wurtzite BeS, external pressure of 8 GPa
functional: HSE12s
computed band gap: 4.38 eV
experiment: BeS (F-43m) at ambient pressure: band gap 5.5 eV

Al3CuNi2 [Cmmm]
functional: HSE06
remark: without LO-TO splitting
highest zone-center phonon frequency: 338 cm⁻¹

CaS2Sc [P63/mmc]
functional: HSE06
remark: doubtful: it includes the strain energy of another functional's geometry
formation energy: -2.09 eV per atom

zinc-blende AlP, (111)-plane biaxial strain: +3%, cell clamped out of plane
functional: optPBE-vdW
energy relative to the unstrained cell: 22.39 meV/atom
mean in-plane stress, positive in tension: 5.394 GPa